DFT results

With HSE06, we obtain for gallium vanadium oxide (Ga4V2O9) (P-3c1) a theoretical Eg of 2.49 eV.